Simulation summary

We ran r²SCAN on Ca2Fe2Pb2C (space group C2/m) (-4.5% biaxial strain in the (001) plane) and found that its longest distance from C to its first shell of neighbours is 1.745 Å and its strain normal to the (001) plane is 4.843 %. We ran r²SCAN on Sc5RhPd4 (space group P4/mmm) (-1% biaxial strain in the (100) plane) and found that its lattice constant c is 16.26 Å, its density is 7.151 g/cm³, its mean distance to the nearest neighbour is 2.827 Å, its shortest distance from Rh to its first shell of neighbours is 2.800 Å, its longest distance from Rh to its first shell of neighbours is 2.800 Å and its strain normal to the (100) plane is 1.010 %. We ran MACE-MPA-0 (machine-learned potential) on CsLiIn4Bi2 (space group P3m1) and found that its lowest optical phonon at the zone centre (negative if imaginary) is 24.33 cm⁻¹. When LiNiO6I (space group P312) is calculated with r²SCAN, the hole mass (harmonic mean over directions) is 2.701 m_e. When YLu2Sc3Pd6 (space group Immm) is calculated with HSE, the volume is 19.4 Å³ per atom. We ran HSE on CaO (space group Pm-3m) (at 2 GPa) and found that its mean electron effective mass is 0.58 electron masses. Measurements on CaO (phase not stated) at ambient pressure find an electron mass of 0.5 m_e (700 K, Hall mobility). When Mo4W5 (space group P-3m1) is calculated with GGA-PBEsol, the volume is 15.5 Å³ per atom. When HfO3 (space group Cmcm) (+0.5% biaxial strain in the (010) plane) is calculated with MS0 (remark: doubtful), the hole mass (harmonic mean over directions) is 3.503 m_e.